DFT results

Calculations on Ba2SrSn3O9 in P4/mmm with SCAN (remark: doubtful: it includes the strain energy of another functional's geometry) yield a heat of formation of -2.53 eV per atom.
With r²SCAN, we obtain for orthorhombic Co5SnAs2 in Immm a heat of formation of 0.02 eV per atom.
Calculations on monoclinic CH4N2S in P21/c with HSE06+D3 yield a longest S bond length in the first coordination shell of 1.624 angstrom.
With r²SCAN, we obtain for Fe2CoGe in F-43m (-1% uniaxial strain along [001]) a mean atomic volume of 11.6 Å³ per atom.
With HSE06+D3(BJ), we obtain for orthorhombic C12H8O4S4 in C2221 (under biaxial strain of -2.4% in the (001) plane) a computed band-gap energy of 2.42 eV.
Calculations on cubic CaIn2O4 in Fd-3m with HSE06 yield a mean atomic volume of 14.3 Å³ per atom.
Calculations on Bi2PbO5 in Cmc21 with mBJ (remark: doubtful) yield a harmonic mean of the directional hole effective masses of 2.217 m_0.
Calculations on orthorhombic ZrCo5NiGe6 in Cmm2 (under biaxial strain of -1% in the (010) plane) with MACE-MPA-0 (machine-learned potential) yield a mean atomic volume of 13.3 Å³ per atom.
Calculations on rhombohedral LaClAt2 in R3m with TASK yield a harmonic mean of the directional hole effective masses of 0.670 m_0.
With r²SCAN, we obtain for orthorhombic SrIn2O4 in Ama2 (under biaxial strain of +0.75% in the (001) plane) a me* of 0.33 m_0.
With LDA, we obtain for orthorhombic CrMn3Ni2 in Amm2 (under biaxial strain of +2.4% in the (001) plane) a power reflection coefficient at 589 nm of 72.79 %, a real refractive index (589 nm) of 3.702, a k (589 nm) of 5.684, a real refractive index (193 nm) of 1.023 and a k (193 nm) of 2.122.
Calculations on cubic NiHgC6N6 in Fm-3m with HSE06 yield a frequency of the lowest Γ-point optical mode (negative values denote imaginary frequencies) of 39.53 cm-1.